First-principles data

r²SCAN+rVV10//rev-vdW-DF2 gives the reaction Ti(CH3NCH2)(N(CH3)2)* → Ti(N(CH3)2)* + CH3NCH2* on Si/Ti-terminated C54-TiSi2(131) (axes a < b < c) (remark: the same calculation in rev-vdW-DF2 missed its lab check; the barrier may be too low, as DFT didn't follow the whole path) an activation barrier relative to the adsorbed reactant of 1.82 eV. LAK on r²SCAN geometries gives a Zn atom (bonded to 4 O; 3.79 Å from the defect) at an O vacancy (charge +2; the missing O was bonded to 2 Ga and 2 Zn; nearest metals Ga at 1.8 Å, Ga at 2.4 Å, Zn at 2.5 Å, Zn at 2.8 Å and Zn at 2.8 Å) in amorphous Ga-Zn oxide (Ga:Zn = 1:1) (remark: such values missed their lab check; a learned potential made the glass; includes a lasting rearrangement of the glass) a ⁶⁷Zn NMR quadrupolar coupling parameter C_Q of -20.5 MHz.